r²SCAN+SOC run on La2Pd6In (space group P-3m1) (remark: doubtful) finished: mean density of states in a window of roughly ±0.2 eV centred on EF = 0.334 states/eV per atom
EAM (force field) run on Ti3TaCo4 (space group R-3m) finished: compression modulus = 140 GPa